Computed values

crystal & space group & system & theory & remark & result \\
\hline
Al4B6O15 & R3, no. 146 & boron self-interstitial & r2SCAN with HSE06 band edges & further charges may be stable & E(−1/−2) - E_VBM 6.97 eV; E_CBM - E(−1/−2) 0.79 eV; E(−2/−3) - E_VBM 7.21 eV; E_CBM - E(−2/−3) 0.55 eV \\
FeCo2 & P4/mmm, no. 123 & - & r2SCAN with spin–orbit coupling & - & iron orbital moment m_orb for S ∥ c 0.053 Bohr magnetons; mL(Fe) with spins along the a direction 0.054 Bohr magnetons \\
Mo2O4(P2O7) & Pnma, no. 62 & niobium-for-molybdenum substitution, Wyckoff 4c, x = 0.25, y = 0.25, z = 0.48, in the chemical potential limit that most favors the defect & r2SCAN with HSE06 band edges & - & formation energy at the VBM for charge state +2 -1.01 eV; formation energy at the VBM for charge state 0 2.69 eV; formation energy at the VBM for charge state -1 4.26 eV \\
CaLu2O4 & Fd-3m & - & GW (G₀W₀@r2SCAN) & - & theoretical minimum direct band gap 6.31 eV; theoretical E_gap with SO coupling 6.01 eV; theoretical min. direct gap (incl. SOC) 6.01 eV \\
GePN3 & P21, no. 4 & - & DFT-r2SCAN & - & one-dimensional r.m.s. amplitude of vibration of germanium atoms at 0 K 0.033 Å; one-dimensional r.m.s. amplitude of vibration of phosphorus atoms at 0 K 0.037 Å; one-dimensional r.m.s. amplitude of vibration of nitrogen atoms at 0 K 0.052 Å \\
NdAuSb2 & P4/nmm, no. 129 & - & r2SCAN+rVV10 & - & zz component of the Au electric-field-gradient tensor in its principal axis system -2.02 ×10²¹ V/m²; EFG asymmetry (Au) 0.00; magnitude of the Au quadrupole coupling constant 26.8 MHz; frequency of the uppermost Au NQR line 13.4 MHz \\
LaIr2Ge2 & I4/mmm, no. 139 & - & DFT-r2SCAN & - & magnitude of the Ir quadrupole coupling constant 132 MHz; frequency of the uppermost Ir NQR line 66.1 MHz \\
Y2TeO6 & P212121 & electrons & r2SCAN with spin–orbit coupling & - & thermopower S with 1e+21 carriers/cm³ at 900 K -46 uV/K \\
HgCrIrO6 & C2, no. 5 & - & DFT-r2SCAN & - & zz component of the Hg electric-field-gradient tensor in its principal axis system -22.6 ×10²¹ V/m²; EFG asymmetry (Hg) 0.21; magnitude of the Hg quadrupole coupling constant 212 MHz; frequency of the uppermost Hg NQR line 107 MHz \\
TiSn7O16 & Immm & Sb on Sn's site, site 4j at 0.5 0 0.38 & DD-RSH-CAM & further charges may be stable & E_CBM - E(+1/0) 0.65 eV \\
LaCu2PuO2S2 & P4mm, no. 99 & - & DFT-r2SCAN & - & La 5d electron count per atom (filled states) 1.3; band center ε_5d − E_VBM of occupied La states -5.01 eV; La 4f electron count per atom (filled states) 0.2; band center ε_4f − E_VBM of occupied La states -3.89 eV; Cu 3d electron count per atom (filled states) 9.8; band center ε_3d − E_VBM of occupied Cu states -3.06 eV \\
Hf4Fe5Al & P4/mmm, no. 123 & - & r2SCAN with spin–orbit coupling & - & aluminum orbital moment m_orb for S ∥ c -0.004 Bohr magnetons; mL(Al) with spins along the a direction -0.004 Bohr magnetons \\
CaLaAuSe3 & P21/m & - & r2SCAN+rVV10 & - & zz component of the Au electric-field-gradient tensor in its principal axis system 23.1 ×10²¹ V/m²; EFG asymmetry (Au) 0.14; magnitude of the Au quadrupole coupling constant 306 MHz; frequency of the uppermost Au NQR line 153 MHz \\
glassy GeTe & - & - & r2SCAN with HSE06's shift & a learned potential made the glass & real part of the refractive index at 1550 nm 4.722 \\
KHg2SeBr8 & P-1, no. 2 & - & r2SCAN+rVV10 & - & magnitude of the Hg quadrupole coupling constant 474 MHz; frequency of the uppermost Hg NQR line 237 MHz \\
Cs3TlTe4 & Immm, no. 71 & - & r2SCAN+rVV10 shifted to the HSE06 gap & - & direct optical absorption coefficient α at λ = 589 nm 22 per μm \\